Simulation summary

[r2SCAN+rVV10] methylated a-SiO2 representing SiOCH, with surface densities of 2.8 nm⁻² for Si-CH3 and 1.4 nm⁻² for OH, imidazole adsorbed, cell footprint 1.45 nm² (remark: one patch of a glass that a learned potential made; the slab may have a lower form): shortest distance from the molecule's N to the surface's H = 1.59 Å, shortest distance from the molecule's H to the surface's O = 1.86 Å, net Bader charge of the adsorbed molecule = 0.07 e